When the Co_Cu defect (site 2 of 2) in MgCu2Zn10 (P-1, no. 2) (1/4 substitution) is calculated with HSE06, the substitution energy is 0.74 eV. We ran r2SCAN on the neutral S_Ni defect in spinel NiCo2S4 (28-site supercell, all Δμ = 0 relative to the elemental phases) and found that its formation energy is 3.40 eV.